Task: estimate the rev-vdW-DF2 result for an ordered monolayer of the carboxylic acid C7HF5O2 (R-COOH → RCOO* + H*, R = pentafluorophenyl, H* on a surface anion) on unfunctionalized GaN(101̄0) (Γ = 3.04 molecules nm⁻², 1/cell) (remark: this kind of calculation missed its lab check; such tilts were far too large).
Answer: off-normal tilt of the molecular chains 39 degrees

Task: estimate the rev-vdW-DF2 result for an ordered monolayer of the amine C12H27N (R-NH2 → RNH2*, R = dodecyl) on unfunctionalized ZrN(100) (Γ = 4.77 molecules nm⁻², 1/cell) (remark: this kind of calculation missed its lab check; such tilts were far too large).
Answer: off-normal tilt of the molecular chains 28 degrees